## rearranged form of fluorinated β-Ga2O3(010), with terminal F and bridging F, recoil ejection of F from the surface, kick along the outward normal to the F atom, which has 1 F-Ga bond to the surface and is outermost, 1.37 nm² cell at 0 K
PBEsol on r²SCAN geometries results
remark: not checked against measurements
ΔE for removal of neutral F to infinity (all atoms frozen): 5.50 eV

## β-Si3N4(0001) with 6.0 F and 6.0 NH per nm², recoil ejection of SiF from the surface, kick 25° from the outward normal at a random open azimuth to the group SiF as a whole, which has 3 Si-N bonds to the surface and whose Si lies 1.28 Å below the highest atom, 1.50 nm² cell at 0 K
r²SCAN+rVV10 on r²SCAN geometries results
remark: not checked against measurements
frozen-fragment dissociation energy for loss of neutral SiF: 13.46 eV

## F-terminated Si(100)-(2×1) (one F per dimer atom), recoil ejection of SiF from the surface, kick 25° from the outward normal at a random open azimuth to the group SiF as a whole, which has 3 Si-Si bonds to the surface and whose Si lies 1.51 Å below the highest atom, 1.18 nm² cell at 0 K
r²SCAN+rVV10 on r²SCAN geometries results
remark: the same calculation in r2SCAN missed its lab check on differences between elements' cohesive energies
frozen-fragment dissociation energy for loss of neutral SiF: 6.41 eV

## initially bare W(110), then modified (added Cl: 1.2 per nm²), recoil ejection of Cl from the surface, kick along the outward normal to the Cl atom, which has 3 Cl-W bonds to the surface and is outermost, 0.85 nm² cell at 0 K
PBEsol on r²SCAN geometries results
remark: the same calculation in r2SCAN missed its lab check on differences between elements' cohesive energies
ΔE for removal of neutral Cl to infinity (all atoms frozen): 4.59 eV

## clean Ru(0001) + 4.0 H/nm², recoil ejection of H from the surface, kick along the outward normal to the H atom, which has 3 H-Ru bonds to the surface and is outermost, 0.76 nm² cell at 0 K
RPBE on r²SCAN geometries results
remark: the same calculation in r2SCAN missed its lab check on differences between elements' cohesive energies
ΔE for removal of neutral H to infinity (all atoms frozen): 2.75 eV

## bare (100)-oriented NiO surface, recoil ejection of O from the surface, kick along the outward normal to the O atom, which has 5 O-Ni bonds to the surface and is outermost, 1.38 nm² cell at 0 K
PBEsol on r²SCAN geometries results
remark: not checked against measurements
ΔE for removal of neutral O to infinity (all atoms frozen): 6.24 eV

## clean Cu(111) + 6.1 H/nm², recoil ejection of H from the surface, kick along the outward normal to the H atom, which has 3 H-Cu bonds to the surface and is outermost, 0.66 nm² cell at 0 K
r²SCAN+rVV10 on r²SCAN geometries results
remark: the same calculation in r2SCAN missed its lab check on differences between elements' cohesive energies
ΔE for removal of neutral H to infinity (all atoms frozen): 2.77 eV

## TiN (100) (bare starting surface, added fluorine coverage 5.6 nm⁻²), recoil ejection of TiF from the surface, kick along the outward normal to the group TiF as a whole, which has 5 Ti-N bonds to the surface and whose Ti lies 1.79 Å below the highest atom, 0.71 nm² cell at 0 K
RPBE on r²SCAN geometries results
remark: not checked against measurements
frozen-fragment dissociation energy for loss of neutral TiF: 7.40 eV

## hydroxylated α-Al2O3(0001), with 15.3 bridging OH per nm², recoil ejection of OH from the surface, kick along the outward normal to the group OH as a whole, which has 2 O-Al bonds to the surface and whose O lies 0.86 Å below the highest atom, 1.37 nm² cell at 0 K
r²SCAN results
remark: not checked against measurements
frozen-fragment dissociation energy for loss of neutral OH: 6.75 eV

## H/Si0.5Ge0.5(100)-(2×1) (1 H per dimer atom) + HCl (2.4 nm⁻²), recoil ejection of SiCl3 from the surface, kick along the outward normal to the group SiCl3 as a whole, which has 1 Si-Ge bond to the surface and whose Si lies 1.08 Å below the highest atom, 1.22 nm² cell at 0 K
HSE06 on r²SCAN geometries results
remark: not checked against measurements
frozen-fragment dissociation energy for loss of neutral SiCl3: 2.69 eV

## aminated monoclinic HfO2(001), with 3.8 bridging NH2 and 3.8 bridging OH per nm², recoil ejection of NH2 from the surface, kick along the outward normal to the group NH2 as a whole, which has 2 N-Hf bonds to the surface and whose N lies 0.82 Å below the highest atom, 1.06 nm² cell at 0 K
r²SCAN results
remark: not checked against measurements
frozen-fragment dissociation energy for loss of neutral NH2: 5.01 eV

## rearranged form of α-cristobalite SiO2(101) with NH2, recoil ejection of O from the surface, kick along the outward normal to the O atom, which has 2 O-Si bonds to the surface and lies 2.29 Å below the highest atom, 1.63 nm² cell at 0 K
r²SCAN results
remark: not checked against measurements
ΔE for removal of neutral O to infinity (all atoms frozen): 9.48 eV

## bare amorphous InGaZnO4, recoil ejection of O from the surface, kick along the outward normal to the O atom, which has 1 O-In and 1 O-Ga bonds to the surface and is outermost, 1.16 nm² cell at 0 K
HSE06 on r²SCAN geometries results
remark: not checked against measurements; a learned potential made the glass
ΔE for removal of neutral O to infinity (all atoms frozen): 5.41 eV

## bare rutile GeO2(110), recoil ejection of O from the surface, kick along the outward normal to the O atom, which has 2 O-Ge bonds to the surface and is outermost, 1.07 nm² cell at 0 K
PBEsol on r²SCAN geometries results
remark: not checked against measurements
ΔE for removal of neutral O to infinity (all atoms frozen): 6.60 eV

## Ge(100)-(2×1), with one SH and one H on each dimer, and every SH on the same side of the row, recoil ejection of SH from the surface, kick along the outward normal to the group SH as a whole, which has 1 S-Ge bond to the surface and whose S lies 0.23 Å below the highest atom, 1.28 nm² cell at 0 K
RPBE on r²SCAN geometries results
remark: the same calculation in r2SCAN missed its lab check on differences between elements' cohesive energies
frozen-fragment dissociation energy for loss of neutral SH: 2.68 eV

## bare zinc-blende ZnS(110), recoil ejection of S from the surface, kick along the outward normal to the S atom, which has 3 S-Zn bonds to the surface and lies 0.01 Å below the highest atom, 1.22 nm² cell at 0 K
HSE06 on r²SCAN geometries results
remark: not checked against measurements
ΔE for removal of neutral S to infinity (all atoms frozen): 6.51 eV